First-principles data

PET-OMat-S (machine-learned potential) run on Nb2PdSi2 (Immm), uniaxial [100] strain of +0.75% (remark: without LO-TO splitting) finished: highest Γ-point phonon frequency = 465 1/cm
hybrid DFT (HSE06) run on F6FeFr (R-3m) (remark: without LO-TO splitting) finished: highest Γ-point phonon frequency = 686 1/cm
hybrid DFT (HSE06) run on Li3BiS4 (I-42m) (remark: without LO-TO splitting) finished: highest Γ-point phonon frequency = 376 1/cm
hybrid DFT (HSE06) run on Na2NiO4Zn (P2/m) (remark: without LO-TO splitting) finished: highest Γ-point phonon frequency = 596 1/cm
DFT (PBEsol) run on Ba4MgZn (P4/mmm) (remark: without LO-TO splitting) finished: highest Γ-point phonon frequency = 162 1/cm
rVV10 run on Ga3In3S3SeTe2 (P31m) (remark: without LO-TO splitting) finished: highest Γ-point phonon frequency = 254 1/cm
MACE-MPA-0 (machine-learned potential) run on BaPRb (P63/mmc) (remark: without LO-TO splitting) finished: highest Γ-point phonon frequency = 171 1/cm
PET-OMAD-S (machine-learned potential) run on SrYAl4 (F-43m), -1% biaxial strain in the (110) plane (remark: without LO-TO splitting) finished: highest Γ-point phonon frequency = 349 1/cm